formula, symmetry, system, functional, remark, result
Si7C6Ge, "R3m, #160", pressure: 3 GPa, rev-vdW-DF2, -, cell volume per atom 11.6 Å³/atom
BeZn3Se4, "P-43m, #215", "+3% strain along [001], no Poisson relaxation", DFT (r2SCAN), -, average electron effective mass 0.15 m0
RhCo6, "C2/m, #12", +1% biaxial strain parallel to (001), PET-OMat-S (machine-learned potential), -, cell volume per atom 11.6 Å³/atom
PbSnZnSe3, "P3m1, #156", -, DFT (r2SCAN), doubtful: it relaxed to a cell whose proportions differ from the given one's by over 8%, cell volume per atom 27.4 Å³/atom
Ta3W3Mo2, Immm, -, EAM (force field), -, modulus of rigidity (Hill average) 109.4 GPa; Hill-averaged Young's modulus 286.5 GPa; Poisson's ratio (Voigt–Reuss–Hill average) 0.310; longitudinal sound speed in the polycrystalline material 4.951 km/s; polycrystalline transverse sound velocity 2.600 km/s; Debye temperature from elastic constants 340.0 K
Sc2Mg3Ge, Pm, -, DFT (PBEsol), doubtful: it relaxed to a cell whose proportions differ from the given one's by over 8%, calculated Eg 0.00 eV
BaCaScTiO6, F-43m, -, SevenNet-l3i5 (machine-learned potential), -, E_form -2.92 eV/atom
Ti6Co4Si3Ge3, Amm2, -, DFT (PBEsol), -, E_form -0.73 eV/atom
W4BC, "P2/c, #13", -0.75% biaxial strain parallel to (100), DFT (PBEsol), -, calculated Eg 0.00 eV
Hf2MnNi2, "Immm, #71", -, DFT (PBEsol), -, optical reflectivity at a wavelength of 589 nm 60.02 %; n at 589 nm 3.283; optical constant k at λ = 589 nm 3.808; n at 193 nm 1.330; optical constant k at λ = 193 nm 2.054
Zr3PdSi3, "C2/m, #12", -, WC, -, density of states within about 0.4 eV of the Fermi energy 0.461 states/eV per atom
HfW2CrN2, "P4mm, #99", -, OFR2, -, density of states within about 0.2 eV of the Fermi energy 0.363 states/eV per atom
Ba4Se3, "C2/m, #12", cell parameters taken from Sr4Se3, DFT (r2SCAN), -, density of states within about 0.2 eV of the Fermi energy 0.575 states/eV per atom; C11 61.41 GPa; C12 41.09 GPa; C13 35.91 GPa; C33 49.54 GPa; C44 -2.77 GPa
Ga6SeTe8, "P3m1, #156", -, rev-vdW-DF2, -, density of states within about 0.4 eV of the Fermi energy 0.456 states/eV per atom
LaNi2In, "P63/mmc, #194", -, MS-PBEl, doubtful: it includes the strain energy of another functional's geometry, E_form -0.36 eV/atom
C3S2, "Cmce, #64", -, r2SCAN+D3(BJ), -, unit-cell edge length a 6.166 Å; b lattice parameter 5.153 Å; lattice parameter c 13.03 Å; density ρ 1.607 g/cm³; average distance from each atom to its closest neighbor 1.384 Å
SiSn, "P63mc, #186", -, hybrid DFT (HSE06), -, C33 139.0 GPa; C44 37.23 GPa; Poisson's ratio (Voigt–Reuss–Hill average) 0.229; Vickers hardness (empirical model) 6.498 GPa; longitudinal sound speed in the polycrystalline material 5.214 km/s; polycrystalline transverse sound velocity 3.093 km/s
C5FeO5, "C2/c, #15", -, r2SCAN+D3(BJ), doubtful, hole eff. mass (directional harmonic avg.) 6.384 m0
scheelite-type ZrGeO4, -, +4.5% [100]/[001] shear strain, r2SCANh, -, calculated Eg 5.53 eV
Zr2HfS2Se4, P3m1, -0.75% biaxial strain in the (0001) plane, rev-vdW-DF2, -, onset of the high-absorption region (α ≥ 10/μm) 1.228 eV; optical reflectivity at a wavelength of 589 nm 45.66 %; n at 589 nm 3.170; optical constant k at λ = 589 nm 2.438; n at 193 nm 1.655; optical constant k at λ = 193 nm 1.831
Ti8Si2C3N, "Cm, #8", +1.5% [001]/[010] shear strain, DFT (r2SCAN), -, calculated Eg 0.00 eV
alpha-As, -, +3% uniaxial strain parallel to [11-20], HSE06+D3(BJ), -, energy difference ΔE with respect to the unstrained lattice 7.061 meV/atom; uniaxial stress (tension positive) 3.755 GPa
HfSn2TiS8, "C2/m, #12", -, DFT (r2SCAN), -, calculated Eg 0.52 eV
In2ZrSe3, "P21/m, #11", -, rev-vdW-DF2, -, cell volume per atom 27.2 Å³/atom